r2SCAN run on orthorhombic Mn₅Ge₂ (010) [Ibam], terminated by Mn over Mn and Ge and, on the other side, terminated by Mn over Ge finished: mean surface energy γ = 1.37 J m⁻², average of the principal surface stresses (mean of both faces, tension positive) = 0.5 N/m
r2SCAN run on orthorhombic LaCoAl₄ (100) [Pmma], terminated by Al over Al and LaCoAl and, on the other side, terminated by Al over LaCoAl finished: mean surface energy γ = 1.72 J m⁻², average of the principal surface stresses (mean of both faces, tension positive) = 0.2 N/m